crystal; space group; case; functional; electron work function [eV]
Ta2NbGe6; C222; (001) surface, 6.8 Å film; DFT-PBEsol; 4.44